First-principles data

amorphous InGaZnO4 of low density (5.24 g/cm³), H atom (neighbours Zn at 1.54 Å (which has 3 O), In at 2.31 Å (6 O); nearest O at 2.47 and 2.55 Å) at an O vacancy holding one H (charge 0; as H on metal; the missing O was bonded to 2 In and 1 Zn; nearest metals In at 1.8 Å, In at 1.9 Å, Zn at 2.2 Å, Zn at 2.5 Å and In at 3.5 Å) | r²SCAN (remark: a learned potential made the glass; this form is never the stable one in HSE06) | integrated s spin density within the atom's PAW sphere 0.003 electrons
amorphous ternary oxide containing indium and gallium in a mole ratio of 1 to 5, Ga atom (neighbours O at 1.83, 1.84, 1.85 and 1.85 Å; nearest metal Ga at 2.85 Å; 4.64 Å from the defect) at an O vacancy (charge +1; the missing O was bonded to 3 Ga; nearest metals Ga at 1.7 Å, Ga at 1.8 Å, Ga at 2.3 Å, Ga at 2.7 Å and Ga at 3.4 Å) | LAK on r2SCAN geometries (remark: a learned potential made the glass; the structure isn't a minimum in HSE06; this form is never the stable one in HSE06) | integrated s spin density within the atom's PAW sphere 0.003 electrons | on-site p spin magnetisation within the PAW radius 0.003 electrons | d component of the site-projected spin magnetisation (PAW sphere) 0.000 electrons
amorphous Ga-Zn oxide (Ga:Zn = 1:5), Zn atom (neighbours O at 1.93, 1.94 and 2.00 Å; nearest metal Zn at 2.88 Å; 1.99 Å from the defect) at an O vacancy holding one H (charge 0; as H on metal; the missing O was bonded to 1 Ga and 3 Zn; nearest metals Ga at 1.7 Å, Zn at 2.0 Å, Zn at 2.0 Å, Zn at 2.2 Å and Zn at 3.1 Å) | r²SCAN (remark: a learned potential made the glass; this form is never the stable one in HSE06) | integrated s spin density within the atom's PAW sphere 0.022 electrons | on-site p spin magnetisation within the PAW radius 0.037 electrons | d component of the site-projected spin magnetisation (PAW sphere) 0.016 electrons
amorphous In-Ga-Zn-O (In:Ga:Zn = 1:3:2), Ga atom (neighbours O at 1.80, 1.85, 1.85 and 1.88 Å; nearest metal In at 3.03 Å; 2.51 Å from the defect) at interstitial H (charge 0; as H on metal; nearest metals Zn at 1.6 Å, Ga at 2.5 Å, Zn at 2.8 Å, Ga at 3.0 Å and In at 3.2 Å) | LAK on r2SCAN geometries (remark: a learned potential made the glass; the structure isn't a minimum in HSE06; this form is never the stable one in HSE06) | integrated s spin density within the atom's PAW sphere -0.001 electrons | on-site p spin magnetisation within the PAW radius -0.002 electrons | d component of the site-projected spin magnetisation (PAW sphere) 0.000 electrons
amorphous In-Ga-Zn-O (In:Ga:Zn = 1:1:2), In atom (neighbours O at 2.06, 2.07, 2.10, 2.30 and 2.34 Å; nearest metal Ga at 3.08 Å; 5.64 Å from the defect) at an O vacancy (charge +1; the missing O was bonded to 1 In and 2 Zn; nearest metals Zn at 2.0 Å, Zn at 2.3 Å, In at 2.3 Å, Ga at 3.3 Å and Ga at 3.5 Å) | LAK on r2SCAN geometries (remark: a learned potential made the glass; it may ionize in a larger cell; this form is never the stable one in HSE06) | integrated s spin density within the atom's PAW sphere 0.004 electrons | on-site p spin magnetisation within the PAW radius 0.001 electrons | d component of the site-projected spin magnetisation (PAW sphere) 0.000 electrons
glassy Ga2O3, Ga atom (neighbours O at 1.85, 1.95, 1.97 and 2.01 Å; nearest metal Ga at 2.88 Å; 1.67 Å from the defect) with the most spin in its sphere at an O vacancy (charge +1; the missing O was bonded to 3 Ga; nearest metals Ga at 1.7 Å, Ga at 1.9 Å, Ga at 2.5 Å, Ga at 3.0 Å and Ga at 3.5 Å) | HSE06 on r2SCAN geometries (remark: a learned potential made the glass; this form is never the stable one in HSE06) | integrated s spin density within the atom's PAW sphere 0.073 electrons | on-site p spin magnetisation within the PAW radius 0.083 electrons | d component of the site-projected spin magnetisation (PAW sphere) 0.013 electrons
amorphous ternary oxide containing gallium and zinc in a mole ratio of 1 to 2, O atom (neighbours Zn at 1.92 Å (which has 3 O), Zn at 1.93 Å (4 O), Zn at 1.96 Å (4 O), Zn at 2.05 Å (5 O); 3.56 Å from the defect) at an O vacancy (charge +1; the missing O was bonded to 1 Ga and 3 Zn; nearest metals Zn at 2.0 Å, Zn at 2.1 Å, Zn at 2.3 Å, Zn at 3.0 Å and Ga at 3.0 Å) | LAK on r2SCAN geometries (remark: a learned potential made the glass; this form is never the stable one in HSE06) | integrated s spin density within the atom's PAW sphere 0.004 electrons | on-site p spin magnetisation within the PAW radius 0.046 electrons
amorphous In-Ga-Zn oxide (In:Ga:Zn = 1:3:6), Zn atom (neighbours O at 1.97, 1.97, 1.99 and 2.08 Å; nearest metal Zn at 3.09 Å; 4.59 Å from the defect) at an O vacancy (charge +1; the missing O was bonded to 2 Ga and 2 Zn; nearest metals Ga at 1.9 Å, Zn at 2.4 Å, Zn at 2.4 Å, Ga at 2.7 Å and Ga at 3.5 Å) | HSE06 on r2SCAN geometries (remark: a learned potential made the glass; this form is never the stable one in HSE06) | integrated s spin density within the atom's PAW sphere 0.002 electrons | on-site p spin magnetisation within the PAW radius 0.001 electrons | d component of the site-projected spin magnetisation (PAW sphere) 0.001 electrons
amorphous ternary oxide containing indium and gallium in a mole ratio of 1 to 1, In atom (neighbours O at 2.04, 2.16, 2.16 and 2.17 Å; nearest metal Ga at 3.41 Å; 2.03 Å from the defect) at an O vacancy (charge +1; the missing O was bonded to 3 In; nearest metals In at 2.0 Å, In at 2.0 Å, In at 2.4 Å, Ga at 3.2 Å and In at 3.5 Å) | HSE06 on r2SCAN geometries (remark: a learned potential made the glass; this form is never the stable one in HSE06) | integrated s spin density within the atom's PAW sphere 0.052 electrons | on-site p spin magnetisation within the PAW radius 0.026 electrons | d component of the site-projected spin magnetisation (PAW sphere) 0.007 electrons
amorphous ternary oxide containing gallium and zinc in a mole ratio of 2 to 1, Ga atom (neighbours O at 1.85, 1.89, 1.92 and 2.24 Å; H at 1.65 Å; nearest metal Ga at 2.88 Å; 1.65 Å from the defect) at an O vacancy holding one H (charge 0; as H on metal; the missing O was bonded to 3 Ga; nearest metals Ga at 1.7 Å, Ga at 1.7 Å, Ga at 2.0 Å, Ga at 3.3 Å and Zn at 3.4 Å) | LAK on r2SCAN geometries (remark: a learned potential made the glass; this form is never the stable one in HSE06) | integrated s spin density within the atom's PAW sphere 0.022 electrons | on-site p spin magnetisation within the PAW radius 0.025 electrons | d component of the site-projected spin magnetisation (PAW sphere) 0.006 electrons
amorphous ternary oxide containing indium and gallium in a mole ratio of 3 to 1, In atom (neighbours O at 2.02, 2.10, 2.16, 2.21 and 2.28 Å; nearest metal In at 2.97 Å; 4.62 Å from the defect) at an O vacancy (charge +1; the missing O was bonded to 2 In and 1 Ga; nearest metals Ga at 1.8 Å, In at 2.5 Å, In at 2.6 Å, Ga at 2.9 Å and In at 3.6 Å) | r²SCAN (remark: a learned potential made the glass; it may ionize in a larger cell; this form is never the stable one in HSE06) | integrated s spin density within the atom's PAW sphere 0.003 electrons | on-site p spin magnetisation within the PAW radius 0.000 electrons | d component of the site-projected spin magnetisation (PAW sphere) 0.000 electrons
amorphous ternary oxide containing indium and zinc in a mole ratio of 1 to 5, Zn atom (neighbours O at 1.88, 1.93 and 1.95 Å; H at 1.74 Å; nearest metal Zn at 2.92 Å; 1.74 Å from the defect) at interstitial H (charge 0; as H on metal; nearest metals Zn at 1.7 Å, Zn at 1.7 Å, Zn at 2.4 Å, Zn at 2.5 Å and Zn at 2.9 Å) | HSE06 on r2SCAN geometries (remark: a learned potential made the glass; the structure isn't a minimum in HSE06; this form is never the stable one in HSE06) | integrated s spin density within the atom's PAW sphere -0.009 electrons | on-site p spin magnetisation within the PAW radius 0.017 electrons | d component of the site-projected spin magnetisation (PAW sphere) 0.044 electrons